First-principles data

At the HSE level, a polar-face SiO$_2$/4H-SiC structure with one Si atom near the interface replaced by C (1.3 Å deep in a-SiO$_2$ on C-face 4H-SiC (000$\bar{1}$), interface 2, 4 O neighbours) (remark: one site in one model; this method missed its lab check) shows a transition level above valence band of 4H-SiC (+2/0) of 0.00 eV, a transition level below conduction band of 4H-SiC (+2/0) of 3.13 eV, a transition level above valence band of amorphous SiO2 (+2/0) of 2.30 eV and a transition level below conduction band of amorphous SiO2 (+2/0) of 5.17 eV.